Computed values

compound, symmetry, case, theory, result
BaBi2GaLi, I-4m2, fixed LiBaAlBi2 cell, PBEsol+D3(BJ), electronic DOS in a window of about ±0.2 eV centered on the Fermi energy 0.103 states/eV per atom
V3Cu, Cmmm, at 20 GPa, DFT-PBEsol, electronic DOS in a window of about ±0.2 eV centered on the Fermi energy 0.806 states/eV per atom; average vF 3.598 10⁵ m/s